Calculated properties

Calculations on the second transition state in the aqueous cleavage of the Zr-O bond of Zr(OH)F2-OZr(OH)3 (a cluster model of ZrO2) by H2O2 (keeping its O-O bond) (3 further explicit waters, etchant at 1 mol/L, a path on which the metal first binds the new group; at this point: H transfer) with ωB97M-V/SMD//B3LYP-D4 yield a Wiberg bond index (WBI) for the Zr-O bond to the departing group of 0.97, an IAO net charge q(Zr) of the central atom of 1.79 e and an IAO-derived partial atomic charge on the O being displaced of -0.80 e. Calculations on the third transition state in the aqueous cleavage of the Zr-O bond of Zr(OH)3-OSi(OH)3 (a cluster model of a silicate of Zr) by H2O2 (keeping its O-O bond) (3 further explicit waters, etchant at 1 mol/L, a path on which the metal first binds the new group; at this point: 2 H transfers) with ωB97M-V/SMD//B3LYP-D4 yield a Wiberg bond index (WBI) for the Zr-O bond to the departing group of 0.68, an IAO net charge q(Zr) of the central atom of 1.71 e and an IAO-derived partial atomic charge on the O being displaced of -0.97 e.